{"compound": "single Cu adatom on Cu(100) with a 3:1 Cu:Zn mixed surface layer", "method": "r²SCAN+rVV10", "remark": "not checked against measurements; the added element's arrangement is assumed", "hopping diffusion barrier in the easiest direction [eV]": 0.605, "barrier for exchange with a surface atom [eV]": 0.734}